{"formula": "AlGaCuO₄", "sg": "P4₁22", "xc": "r2SCAN meta-GGA", "slope of Eg versus pressure [meV/GPa]": -7.5, "calculated change in band gap per unit volumetric strain [eV]": 1.54, "calculated rate of change of the minimum vertical gap with the natural logarithm of volume [eV]": 1.43, "slope of ln(magnetic moment) vs. ln(volume)": 0.08, "bulk modulus (K) [GPa]": 204}
{"formula": "AlZn₂Hf₃", "sg": "P4/mmm", "xc": "r2SCAN meta-GGA", "volume [Å³ per atom]": 18.0}
{"formula": "RbGeSbTe3", "sg": "P21/m", "xc": "r²SCAN+rVV10", "electron effective mass along b [m0]": 0.12, "me* at 3° from a [m0]": 0.68, "effective electron mass at 3° to the ab-plane normal [m0]": 3.9}
{"formula": "Mg3NpO6", "sg": "R-3", "xc": "r2SCAN meta-GGA", "volume [Å³ per atom]": 11.9}